Formula; Space group; Case; Method; Bond distance r_Ru–Si (bond stretched most by the load, compressive strain 0%) [Å]; Bond distance r_Ru–Si (bond stretched most by the load, compressive strain 0.8%) [Å]; Bond distance r_Ru–Si (bond stretched most by the load, compressive strain 2%) [Å]; Bond distance r_Ru–Si (bond stretched most by the load, compressive strain 4%) [Å]; Bond distance r_Ru–Si (bond stretched most by the load, compressive strain 6%) [Å]; Bond distance r_Ru–Si (bond stretched most by the load, compressive strain 8%) [Å]
ruthenium monosilicide; Pm-3m, no. 221; compressed along the [111] axis, cell otherwise free to relax; r2SCAN; 2.523; 2.528; 2.535; 2.547; 2.559; 2.570